DFT-r2SCAN predicts that triclinic Rh3Pt8Cu2 (P-1, no. 2) has a plasma frequency of 3.51 eV, a rms Fermi velocity of 2.21 ×10⁵ m/s, a resistivity times mean free path of 9.92 ×10⁻¹⁶ Ω m², a lowest plasma frequency of 3.16 eV, a highest plasma frequency of 3.81 eV and a resistivity times mean free path along best axis of 8.79 ×10⁻¹⁶ Ω m².

DFT-r2SCAN gives monoclinic Ca2ZnPtO6 (P21/c, no. 14) a plasma frequency of 1.27 eV, a rms Fermi velocity of 1.32 ×10⁵ m/s, a resistivity times mean free path of 43.5 ×10⁻¹⁶ Ω m², a lowest plasma frequency of 1.13 eV, a highest plasma frequency of 1.35 eV and a resistivity times mean free path along best axis of 40.1 ×10⁻¹⁶ Ω m².